formula & method & remark & ΔHr(T = 298 K) [kJ mol⁻¹] \\
\hline
gas-phase reaction CH2CHNH2 → CH2CH + NH2 & rev-vdW-DF2//PBE0-D3(BJ) & not checked against measurements & 434.2 \\
gas-phase reaction CH2CHCHCH2 → CH2CHCCH2 + H & ωB97M(2)//PBE0-D3(BJ) & - & 422.4 \\